Computed values

orthorhombic CsTaO3 (#65) | SevenNet-l3i5 (machine-learned potential) | lowest optical phonon at the zone centre (negative if imaginary): -202.1 cm⁻¹
tetragonal TiPd2Zn (#139) | r2SCAN-L | density of states within about 0.2 eV of the Fermi level: 0.786 states/eV per atom | mean Fermi velocity: 1.556 10⁵ m/s
rhombohedral LaNiSi2 (#166) | r2SCAN+rVV10 | resistivity times mean free path, ρλ (in the basal plane): 14.92 10⁻¹⁶ Ω m² | resistivity times mean free path, ρλ (along c): 18.62 10⁻¹⁶ Ω m²
rhombohedral RaSrS2 (#166) | hybrid DFT (HSE06) | theoretical band gap: 3.30 eV